Calculated properties

Crystal & Case & Functional & Remark & Result \\
\hline
p(2×2)-reconstructed Ge(100) slab (initially adsorbate-free, tilted dimers) with HF added at an areal density of 4.7 nm⁻² & recoil ejection of H from the surface, kick along the outward normal to the H atom, which has 1 H-Ge bond to the surface and lies 0.16 Å below the highest atom, 1.28 nm² cell at 0 K & RPBE on r2SCAN geometries & the same calculation in r2SCAN missed its lab check on differences between elements' cohesive energies & frozen-geometry removal energy E$_{rem}$ of neutral H 3.02 eV \\
hydroxylated monoclinic HfO2(001), with 7.6 bridging OH per nm², then modified (added HF: 0.9 per nm²) & recoil ejection of F from the surface, kick along the outward normal to the F atom, which has 1 F-Hf bond to the surface and lies 0.08 Å below the highest atom, 1.06 nm² cell at 0 K & RPBE on r2SCAN geometries & not checked against measurements & frozen-geometry removal energy E$_{rem}$ of neutral F 6.78 eV \\
(110) surface of molybdenum, initially bare, with 1.2 fluorine atoms added per square nanometer & recoil ejection of F from the surface, kick along the outward normal to the F atom, which has 3 F-Mo bonds to the surface and is outermost, 0.84 nm² cell at 0 K & RPBE on r2SCAN geometries & the same calculation in r2SCAN missed its lab check on differences between elements' cohesive energies & frozen-geometry removal energy E$_{rem}$ of neutral F 4.75 eV \\